Calculated properties

When Cs₆KRbBr₄I₄ (space group C2/m) is calculated with DFT (PBEsol), the V/N is 48.3 Å³ per atom.
We ran PBE+D3(BJ) on a sheet of dibismuth tritelluride (Bi₂Te₃) (space group R3̄m) (number of layers: 2) and found that its nearest-neighbor distance averaged over all atoms is 3.095 Å, its thickness t measured between outermost atomic centres is 17.69 Å and its mean interlayer distance is 10.14 Å.